Calculated properties

formula  case  theory  remark  reaction energy from the separated reactants to the adsorbed products [eV]  reaction energy including product desorption, relative to the separated reactants [eV]
OH-terminated amorphous HfO2 (6.7 OH nm⁻²)  reaction [C3H7O]* + Hf(NMe2)4 → NMe2* + [C3H7O]Hf(NMe2)3 (Hf(NMe2)4 = tetrakis(dimethylamido)hafnium) at a full inhibitor layer of isopropanol (bound by iPrOH + OH* → C3H7O* + H2O; 5.0 per nm²), less one molecule per cell,, slab cell with a surface area of 1.19 nm²  optB88-vdW//r²SCAN+rVV10  not checked against measurements; one patch of a glass that a learned potential made  -0.37  0.53